L12 Al3Sc in Pm-3m, Mn on Al's site by DFT-PBEsol (remark: not checked against measurements) → lowest eigenvalue of the elastic dipole tensor (positive for lattice expansion) -1.4 eV, second-largest principal component of the elastic dipole tensor (positive if the defect expands the lattice) -1.4 eV, largest eigenvalue of the defect force-dipole tensor (positive when the defect expands the lattice) -1.0 eV
A-type La₂O₃, substitutional Al impurity at the La site paired with a native O interstitial (Al_La–Oᵢ), minimum-energy configuration at every charge state by DD-r2SCAN (remark: the pair may not be bound; not checked against measurements) → P_min (q = 0), lowest principal value of the elastic dipole tensor P_ij (P > 0 for expansion) -13.8 eV, intermediate eigenvalue of the elastic dipole tensor in charge state 0 (positive for lattice expansion) -7.7 eV, highest principal component of the elastic dipole tensor, P_max (charge state 0, positive for expansion of the host) 2.6 eV